Computed values

rev-vdW-DF2 run on clean Ir(111) single-crystal surface, ordered monolayer of the carboxylic acid C7H5F9O2 (R-COOH → RCOO* + ½ H2, R = 1H,1H,2H,2H-perfluorohexyl), 2.62 molecules per square nanometre, with 1 in the computational cell finished: tail gauche bond count = 1 per cell, average number of molecule–surface bonds = 2 per molecule, average length of the bonds between the molecule's oxygen and surface iridium = 2.10 angstrom
rev-vdW-DF2 run on clean Ta(110) single-crystal surface, ordered monolayer of the carboxylic acid C12H22O2 (R-COOH → RCOO* + ½ H2, R = undec-10-enyl), 3.72 molecules per square nanometre, with 2 in the computational cell (remark: a carboxylate has bent over, and binds through its carbon too) finished: tail gauche bond count = 0 per cell, average number of molecule–surface bonds = 7.5 per molecule, average length of the bonds between the molecule's oxygen and surface tantalum = 2.18 angstrom, average length of the bonds between the molecule's carbon and surface tantalum = 2.54 angstrom
rev-vdW-DF2 run on clean Cu(110) single-crystal surface, ordered monolayer of the phosphonic acid C8H19O3P (R-PO(OH)2 → RPO3H* + ½ H2, R = octyl), 3.72 molecules per square nanometre, with 1 in the computational cell finished: tail gauche bond count = 0 per cell, average number of molecule–surface bonds = 3 per molecule, average length of the bonds between the molecule's oxygen and surface copper = 2.06 angstrom
rev-vdW-DF2 run on clean (10-10) facet of GaN, ordered monolayer of the carboxylic acid C9H18O2 (R-COOH → RCOO* + H*, R = octyl, H* on a surface anion), 3.04 molecules per square nanometre, with 1 in the computational cell finished: tail gauche bond count = 0 per cell, average number of molecule–surface bonds = 2 per molecule, average length of the bonds between the molecule's oxygen and surface gallium = 2.00 angstrom
rev-vdW-DF2 run on bare CoSi2(111), ending in a Si-Co-Si trilayer, ordered monolayer of the amine C10H6F17N (R-NH2 → RNH2*, R = 1H,1H,2H,2H-perfluorodecyl), 3.28 molecules per square nanometre, with 2 in the computational cell finished: tail gauche bond count = 0 per cell, average number of molecule–surface bonds = 1 per molecule, average length of the bonds between the molecule's nitrogen and surface silicon = 2.05 angstrom
rev-vdW-DF2 run on β-Si3N4(0001) with 6.0 OH and 6.0 NH per nm², ordered monolayer of the aminosilane C15H33NSi (O-H* + R-SiMe2(NMe2) → O-SiMe2R* + HNMe2, R = undec-10-enyl), 2 molecules per nm², 1 per cell finished: tail gauche bond count = 0 per cell, average number of molecule–surface bonds = 1 per molecule, d(Si_mol–O_surf) = 1.68 angstrom
rev-vdW-DF2 run on bare Ru(10-10), ordered monolayer of the phosphonic acid C12H27O3P (R-PO(OH)2 → RPO3H* + ½ H2, R = dodecyl), 4.36 molecules per nm², 1 per cell finished: tail gauche bond count = 0 per cell, average number of molecule–surface bonds = 2 per molecule, average length of the bonds between the molecule's oxygen and surface ruthenium = 2.08 angstrom
rev-vdW-DF2 run on bare tetragonal SrTiO3(001), SrO-ended, ordered monolayer of the phosphonic acid C10H6F17O3P (R-PO(OH)2 → RPO3H* + H*, R = 1H,1H,2H,2H-perfluorodecyl, H* on a surface anion), 3.3 molecules per square nanometre, with 1 in the computational cell (remark: protons moved, so the layer isn't quite the equation's product; includes a rearrangement of the surface) finished: tail gauche bond count = 0 per cell, average number of molecule–surface bonds = 5 per molecule, average length of the bonds between the molecule's oxygen and surface strontium = 2.66 angstrom
rev-vdW-DF2 run on clean (110) facet of RuO2, ordered monolayer of the amine C4H11N (R-NH2 → RNH2*, R = butyl), 5.1 molecules per square nanometre, with 2 in the computational cell (remark: r2SCAN+rVV10's magnetism here may be an artefact; without spin, though the layer may be magnetic) finished: tail gauche bond count = 0 per cell, average number of molecule–surface bonds = 1 per molecule, average length of the bonds between the molecule's nitrogen and surface ruthenium = 2.21 angstrom
rev-vdW-DF2 run on clean Pt(111) single-crystal surface, ordered monolayer of the thiol C6H5F9S (R-SH → RS* + ½ H2, R = 1H,1H,2H,2H-perfluorohexyl), 3 molecules per square nanometre, with 1 in the computational cell finished: tail gauche bond count = 0 per cell, average number of molecule–surface bonds = 2 per molecule, average length of the bonds between the molecule's sulfur and surface platinum = 2.31 angstrom
rev-vdW-DF2 run on β-Ga2O3, clean (010) surface, ordered monolayer of the thiol C18H38S (R-SH → RS* + H*, R = octadecyl, H* on a surface anion), 1.46 molecules per square nanometre, with 1 in the computational cell (remark: includes a rearrangement of the surface) finished: tail gauche bond count = 0 per cell, average number of molecule–surface bonds = 1 per molecule, d(S_mol–Ga_surf) = 2.23 angstrom
rev-vdW-DF2 run on clean (110) facet of NiAl, ordered monolayer of the phosphonic acid C11H23O3P (R-PO(OH)2 → RPO3H* + ½ H2, R = undec-10-enyl), 3.46 molecules per square nanometre, with 2 in the computational cell finished: tail gauche bond count = 0 per cell, average number of molecule–surface bonds = 2 per molecule, average length of the bonds between the molecule's oxygen and surface aluminum = 1.90 angstrom
rev-vdW-DF2 run on bare Ni(111), ordered monolayer of the carboxylic acid C9H18O2 (R-COOH → RCOO* + ½ H2, R = octyl), 5.5 molecules per nm², 2 per cell finished: tail gauche bond count = 0 per cell, average number of molecule–surface bonds = 2 per molecule, average length of the bonds between the molecule's oxygen and surface nickel = 1.94 angstrom
rev-vdW-DF2 run on bare RuAl(110), ordered monolayer of the carboxylic acid C11H5F17O2 (R-COOH → RCOO* + ½ H2, R = 1H,1H,2H,2H-perfluorodecyl), 2.28 molecules per nm², 2 per cell (remark: r2SCAN+rVV10's magnetism here may be an artefact) finished: tail gauche bond count = 1 per cell, average number of molecule–surface bonds = 2 per molecule, average length of the bonds between the molecule's oxygen and surface aluminum = 1.89 angstrom, average length of the bonds between the molecule's oxygen and surface ruthenium = 2.15 angstrom
rev-vdW-DF2 run on adsorbate-free monoclinic WO3(001) surface, ordered monolayer of the carboxylic acid C12H22O2 (R-COOH → RCOO* + H*, R = undec-10-enyl, H* on a surface anion), 1.84 molecules per square nanometre, with 1 in the computational cell (remark: protons moved, so the layer isn't quite the equation's product) finished: tail gauche bond count = 0 per cell, average number of molecule–surface bonds = 1 per molecule, d(O_mol–W_surf) = 2.17 angstrom
rev-vdW-DF2 run on clean (100) facet of TiC, ordered monolayer of the amine C4H11N (R-NH2 → RNH2*, R = butyl), 4.29 molecules per square nanometre, with 2 in the computational cell finished: tail gauche bond count = 0 per cell, average number of molecule–surface bonds = 1 per molecule, average length of the bonds between the molecule's nitrogen and surface titanium = 2.34 angstrom
rev-vdW-DF2 run on clean Ag(111) single-crystal surface, ordered monolayer of the alcohol C10H5F17O (R-OH → RO* + ½ H2, R = 1H,1H,2H,2H-perfluorodecyl), 3.47 molecules per square nanometre, with 1 in the computational cell finished: tail gauche bond count = 0 per cell, average number of molecule–surface bonds = 3 per molecule, average length of the bonds between the molecule's oxygen and surface silver = 2.29 angstrom
rev-vdW-DF2 run on clean wz-ZnO(10-10) surface, ordered monolayer of the carboxylic acid C7H5F9O2 (R-COOH → RCOO* + H*, R = 1H,1H,2H,2H-perfluorohexyl, H* on a surface anion), 2.39 molecules per square nanometre, with 2 in the computational cell finished: tail gauche bond count = 0 per cell, average number of molecule–surface bonds = 2 per molecule, average length of the bonds between the molecule's oxygen and surface zinc = 2.01 angstrom
rev-vdW-DF2 run on clean Al(111) single-crystal surface, ordered monolayer of the thiol C12H26S (R-SH → RS* + ½ H2, R = dodecyl), 3.63 molecules per square nanometre, with 1 in the computational cell finished: tail gauche bond count = 0 per cell, average number of molecule–surface bonds = 2 per molecule, average length of the bonds between the molecule's sulfur and surface aluminum = 2.45 angstrom